DFT results

r2SCAN predicts that O on F's site next to a vacancy of F in CaF2 in Fm-3m (charge +1, C2v symmetry, local vibrational mode: the only one) (remark: may lie within the host's longitudinal optical band) has a kinetic energy distribution (KED) fraction for the O atom in the defect of 0.53, a greater of the fractional contributions to the mode kinetic energy from the 2 Ca neighbours 2.30 Å away from the O of the defect of 0.08, a lesser of the fractional contributions to the mode kinetic energy from the 2 Ca neighbours 2.30 Å away from the O of the defect of 0.07 and an angle of the mode eigenvector to a ⟨110⟩ axis at the defect's oxygen atom of 0 °.